Q: What does harmonic transition-state theory on RPBE//rev-vdW-DF2 give for the reaction AlH(Cp)* → AlH* + (Cp)* on Al/Ir-terminated IrAl(110) (remark: an adsorbate's ring lies on the surface, and has nearly left its metal; only an estimate, as no saddle converged)?
A: The log10 of the forward rate constant in s⁻¹ at 200 °C is 5.9, the log10 of the forward rate constant in s⁻¹ at 300 °C is 7.3 and the log10 of the forward rate constant in s⁻¹ at 400 °C is 8.2.

Q: What does harmonic transition-state theory on optB88-vdW//rev-vdW-DF2 give for the reaction Al(CH3CH(CH2)CH3)3* → Al(CH3CH(CH2)CH3)2* + CH3CH(CH2)CH3* on Al/Ni-terminated NiAl(110) precovered with 1.8 acac per nm² (1.64 nm² cell, acac: acetylacetonate) (remark: the same calculation in rev-vdW-DF2 missed its lab check on clean surfaces' barriers; may be too fast, as any rise to the separated fragments isn't counted)?
A: The log10 of the forward rate constant in s⁻¹ at 200 °C is 10.2, the log10 of the forward rate constant in s⁻¹ at 300 °C is 10.7, the log10 of the forward rate constant in s⁻¹ at 400 °C is 11.0 and the common logarithm of the reaction probability per surface collision from the gas phase at 300 °C, layer blocking not included is 0.0.

Q: What does harmonic transition-state theory on RPBE//rev-vdW-DF2 give for bond cleavage in N2H4* to yield NH2NH* and H* on Ir(111) with an acetylacetonate adlayer of 1.9 ligands nm⁻² (1.61 nm² cell, acac: acetylacetonate)?
A: The log10 of the forward rate constant in s⁻¹ at 200 °C is 3.0, the log10 of the forward rate constant in s⁻¹ at 300 °C is 4.6, the log10 of the forward rate constant in s⁻¹ at 400 °C is 5.7 and the log₁₀(k_−1/s⁻¹), reverse step, per site with θ = 1 for each reacting adsorbate, T = 300 °C is 6.8.

Task: estimate the harmonic transition-state theory on RPBE//rev-vdW-DF2 result for the surface reaction CH2CHCH* → CHCHCH* + H* over θ-CuAl2(101) (Al/Cu termination) (remark: the surface itself rearranges).
Answer: log10 of the forward rate constant in s⁻¹ at 200 °C 2.1, log10 of the forward rate constant in s⁻¹ at 300 °C 4.0, log10 of the forward rate constant in s⁻¹ at 400 °C 5.4 and log₁₀(k_−1/s⁻¹), reverse step, per site with θ = 1 for each reacting adsorbate, T = 300 °C 5.7

Task: estimate the harmonic transition-state theory on optB88-vdW//rev-vdW-DF2 result for HCl* + O* → OH* + Cl* on Ni(111) (remark: the same calculation in rev-vdW-DF2 missed its lab check on barriers; the path may rise further; only an estimate, as no saddle converged).
Answer: lg(k_f/s⁻¹) at 200 °C, site-normalised, unit coverages 11.8, lg(k_f/s⁻¹) at 300 °C, site-normalised, unit coverages 11.7, lg(k_f/s⁻¹) at 400 °C, site-normalised, unit coverages 11.6 and log₁₀(k_−1/s⁻¹), reverse step, per site with θ = 1 for each reacting adsorbate, T = 300 °C 1.8

Task: estimate the harmonic transition-state theory on r²SCAN+rVV10//rev-vdW-DF2 result for the reaction Zr(N(CH3)2)3(Cp)* → Zr(N(CH3)2)2(Cp)* + N(CH3)2* on Al-terminated D023-ZrAl3(110) (remark: the same calculation in rev-vdW-DF2 missed its lab check on barriers).
Answer: log10 of the forward rate constant in s⁻¹ at 200 °C 9.3, log10 of the forward rate constant in s⁻¹ at 300 °C 9.8, log10 of the forward rate constant in s⁻¹ at 400 °C 10.0, log₁₀(k_−1/s⁻¹), reverse step, per site with θ = 1 for each reacting adsorbate, T = 300 °C -8.2 and log10 of the reactive sticking coefficient at 300 °C 0.0

Q: What does harmonic transition-state theory on RPBE//rev-vdW-DF2 give for NH2NH* dissociation into NH2* and NH* on Pt(111)?
A: The log10 of the forward rate constant in s⁻¹ at 200 °C is 5.8, the log10 of the forward rate constant in s⁻¹ at 300 °C is 7.3, the log10 of the forward rate constant in s⁻¹ at 400 °C is 8.4 and the log₁₀(k_−1/s⁻¹), reverse step, per site with θ = 1 for each reacting adsorbate, T = 300 °C is 0.4.

Q: What does harmonic transition-state theory on rev-vdW-DF2 give for the reaction Mo(CH2CHCH2)Cp(CO)2* → Mo(CH2CHCH2)(CO)2* + (Cp)* on Mo(110) precovered with 4.6 O per nm² (1.75 nm² cell) (remark: this method missed its lab check on clean surfaces' barriers; the barrier may be too high, as the path starts above the reactants' lowest state; DFT didn't follow the whole path; may be too fast, as any rise to the separated fragments isn't counted)?
A: The log10 of the forward rate constant in s⁻¹ at 200 °C is -9.2, the log10 of the forward rate constant in s⁻¹ at 300 °C is -5.2 and the log10 of the forward rate constant in s⁻¹ at 400 °C is -2.4.

Task: estimate the harmonic transition-state theory on RPBE//rev-vdW-DF2 result for the reaction Si3H8* → SiH3SiH2* + SiH3* on Si-terminated CoSi2(111) precovered with 2.7 Me-amd per nm² (1.49 nm² cell, Me-amd: N,N'-dimethylacetamidinate) (remark: the layer has a lower arrangement that the search missed; the barrier may be too high, as the path starts above the reactants' lowest state; the layer rearranges into a higher form than its reference, and a lower one may exist; the reactant is unbound in this method, so this means little).
Answer: log10 of the forward rate constant in s⁻¹ at 200 °C -9.2, log10 of the forward rate constant in s⁻¹ at 300 °C -5.5 and log10 of the forward rate constant in s⁻¹ at 400 °C -3.0

Task: estimate the harmonic transition-state theory on r²SCAN+rVV10//rev-vdW-DF2 result for the reaction Rh(acac)(cod)* → Rh(cyclo[CCH2CH2CHCHCH2CH2CH])(acac)* + H* on Rh(211) precovered with 7.9 O per nm² (1.78 nm² cell, acac: acetylacetonate, cod: 1,5-cyclooctadiene) (remark: the same calculation in rev-vdW-DF2 missed its lab check on clean surfaces' barriers; the surface itself rearranges; the slab's lower magnetic state isn't used; may be too fast, as any rise to the separated fragments isn't counted).
Answer: log10 of the forward rate constant in s⁻¹ at 200 °C 3.8, log10 of the forward rate constant in s⁻¹ at 300 °C 5.4 and log10 of the forward rate constant in s⁻¹ at 400 °C 6.4

Q: What does harmonic transition-state theory on RPBE//rev-vdW-DF2 give for the reaction BHN(C(CH3)(NCH3))(CH3)* → BN(C(CH3)(NCH3))(CH3)* + H* on Ru(10-11)?
A: The log10 of the forward rate constant in s⁻¹ at 200 °C is 12.7, the log10 of the forward rate constant in s⁻¹ at 300 °C is 12.8, the log10 of the forward rate constant in s⁻¹ at 400 °C is 12.9 and the log₁₀(k_−1/s⁻¹), reverse step, per site with θ = 1 for each reacting adsorbate, T = 300 °C is 3.0.

Q: What does harmonic transition-state theory on optB88-vdW//rev-vdW-DF2 give for the reaction WO2Cl2* → WOCl2* + O* on Si-terminated tetragonal WSi2(112) precovered with 5.6 I per nm² (1.24 nm² cell) (remark: the same calculation in rev-vdW-DF2 missed its lab check on clean surfaces' barriers; the surface itself rearranges; the layer rearranges into a lower form than its reference; an adsorbed state may be short-lived; counts from the reactant's rearranged layer; the top may be too high, as its layer is in a higher form than the reactant's; may include a further rebuilding of the surface; may be too fast, as any rise to the separated fragments isn't counted)?
A: The log10 of the forward rate constant in s⁻¹ at 200 °C is 5.9, the log10 of the forward rate constant in s⁻¹ at 300 °C is 7.1 and the log10 of the forward rate constant in s⁻¹ at 400 °C is 8.0.